Computed values

Task: estimate the harmonic transition-state theory on RPBE//rev-vdW-DF2 result for RhCl3(ads) → RhCl2(ads) + Cl(ads) on Rh(111) at a B precoverage of 23.8 nm⁻² (in-plane cell area 1.01 nm²) (remark: the surface itself rearranges; the layer rearranges into a lower form than its reference; an adsorbed state may be short-lived; it may split as it lands; the layer has a lower arrangement that the search missed; the saddle has no imaginary mode on a rigid slab; counts from the reactant's rearranged layer; the saddle is mainly another motion than the bond's breaking; may be too fast, as any rise to the separated fragments isn't counted).
Answer: base-10 logarithm of the forward reaction rate constant in s⁻¹ at 200 °C 12.2, base-10 logarithm of the forward reaction rate constant in s⁻¹ at 300 °C 12.3 and base-10 logarithm of the forward reaction rate constant in s⁻¹ at 400 °C 12.3

Task: estimate the harmonic transition-state theory on RPBE//rev-vdW-DF2 result for the dissociation of adsorbed H2O into adsorbed OH and H on Ir(100).
Answer: base-10 logarithm of the forward reaction rate constant in s⁻¹ at 200 °C 5.3, base-10 logarithm of the forward reaction rate constant in s⁻¹ at 300 °C 6.4, base-10 logarithm of the forward reaction rate constant in s⁻¹ at 400 °C 7.2, 300 °C reverse rate constant per site at unit coverages, log10(k/s⁻¹) 4.7 and log10 of the reaction probability per incident gas molecule at 300 °C -7.6

Task: estimate the harmonic transition-state theory on r²SCAN+rVV10//rev-vdW-DF2 result for the reaction Ru(cod)(CO)3* → Ru(cod)(CO)2* + CO* on Ru(0001) precovered with 10.1 H per nm² (1.59 nm² cell, cod: 1,5-cyclooctadiene) (remark: the same calculation in rev-vdW-DF2 missed its lab check on clean surfaces' barriers; a bond is so stretched that an adsorbate may be little more than its pieces; a ligand is bound by another atom than usual; the search may have missed a lower arrangement of the layer; may be too fast, as any rise to the separated fragments isn't counted).
Answer: base-10 logarithm of the forward reaction rate constant in s⁻¹ at 200 °C 12.1, base-10 logarithm of the forward reaction rate constant in s⁻¹ at 300 °C 12.2 and base-10 logarithm of the forward reaction rate constant in s⁻¹ at 400 °C 12.3

Task: estimate the harmonic transition-state theory on rev-vdW-DF2 result for the reaction HCOOH* → HCO* + OH* on Mo(321) precovered with 7.2 Cl per nm² (1.11 nm² cell) (remark: this method missed its lab check on clean surfaces' barriers; the layer rearranges into a higher form than its reference, and a lower one may exist).
Answer: base-10 logarithm of the forward reaction rate constant in s⁻¹ at 200 °C 8.6, base-10 logarithm of the forward reaction rate constant in s⁻¹ at 300 °C 9.4 and base-10 logarithm of the forward reaction rate constant in s⁻¹ at 400 °C 9.9